Within PBEsol, SnGe3O8 in P2 (+1% uniaxial strain along [001]) is found to have an ε(0) of 14.8.